First-principles data

Compound; System; Method; Remark; Gas-phase electronic part of the Gibbs energy barrier at 25 °C [kJ/mol]; Continuum solvation part of the Gibbs energy barrier at 25 °C [kJ/mol]; Zero-point part of the Gibbs energy barrier at 25 °C [kJ/mol]; Thermal enthalpy part of the Gibbs energy barrier at 25 °C [kJ/mol]; Entropic (-TΔS) part of the Gibbs energy barrier at 25 °C [kJ/mol]
the aqueous cleavage of the Si-N bond of Si(OSiH3)3-NHSiH3 (a cluster model of silicon oxynitride) by HF with H3PO4; 3 further explicit waters, etchant at 1 mol/L, its parts already together, associative path; ωB97M-V/SMD//B3LYP-D4; "this method missed its lab check; ωB97M-V's Si-N barriers are far below those from measured etch rates"; -20.7; -0.9; 11.9; -4.0; 69.5
the aqueous cleavage of the Si-Ge bond of Si(OH)3-GeH3 (a cluster model of SiGe) by NH2O⁻; 3 further explicit waters, etchant at 1 mol/L, associative path; ωB97M-V/SMD//B3LYP-D4; "this method missed its lab check; ωB97M-V's barriers for Ge and SiGe are far above those from measured etch rates"; 34.8; 0.3; 1.0; -4.3; 9.8
NH2O⁻ attack on a SiH(OH)2-GeH3 cluster representing SiGe with Si–Ge bond rupture in aqueous medium; with 3 extra explicit water molecules and 1 M etchant, via an associative route; ωB97M-V/SMD//B3LYP-D4; "this method missed its lab check; ωB97M-V's barriers for Ge and SiGe are far above those from measured etch rates"; 20.4; 9.1; 2.9; -5.4; 14.6